DFT results

* TiHfSr2O6 in P4/mbm, #127: GGA-PBE energy relative to the I4/m ordering -0.707 meV/atom